Computed values

Compound	System	Functional	Remark	Mean O K-edge XAS centroid shift over 37 sites, relative to the same atom in the defect-free structure [eV]	Lowest value over 37 sites of the oxygen K-edge X-ray absorption centroid shift, referenced to the same atom without the defect [eV]	Defect-induced shift of the O K-edge XAS centroid for the same atom (highest of 37 sites) [eV]	Spread (1 s.d.) of the shift in the centre of gravity of the O K-edge absorption among 37 sites [eV]	Shift in the centre of gravity of the O K-edge absorption with respect to the same atom in the absence of the defect, mean across the 7 sites with 1 Ga and 2 Zn bonded neighbours [eV]	per-atom defect-induced shift of the O K-edge centroid, averaged over the 6 O sites coordinated by 2 In [eV]
low-density a-InGaZnO$_4$ model with ρ = 5.53 g·cm⁻³	hydroxyl's O at interstitial H (charge +1)	LAK with a full core hole on r²SCAN geometries	such values missed their lab check; a learned potential made the glass; some sites aren't minima in HSE06; some sites include a lasting rearrangement of the glass	0.88	0.45	1.33	0.21	0.73	0.92